First-principles data

Crystal; Case; Functional; Remark; Result
amorphous InGaZnO4; "O atom (of a hydroxyl; neighbours Zn at 1.97 Å (which has 4 O), Zn at 2.05 Å (5 O); H at 0.965 Å; 0.96 Å from the defect) at interstitial H (charge -1; as a hydroxyl; nearest metals Zn at 2.3 Å, Zn at 2.5 Å, Ga at 2.6 Å, Zn at 2.6 Å and Ga at 2.7 Å)"; r²SCAN ΔSCF; "a learned potential made the glass; metals trap two of the electrons, and in HSE06 such forms are almost never as stable as charge +1; without the cell's charged background, about 0.2 eV higher per unit of positive charge"; O 1s binding energy relative to the average for oxygen in the defect-free film 0.36 eV
amorphous SiO₂ with 4.1 OH per 100 Å² of surface; "Mo(CO)6 adsorbed on a full inhibitor layer of butylphosphonic acid (bound by BuPO3H2 + OH* → PC4H10O3* + H2O; 3.4 per nm²), surface cell area 1.45 nm², p = 10 Pa"; transition-state theory on optB88-vdW//r²SCAN+rVV10; "not checked against measurements; one patch of a glass that a learned potential made; the slab has a lower form; with estimated vibrations"; log10 of the equilibrium fractional coverage by the intact molecule at 250 °C, ignoring reactions -4.6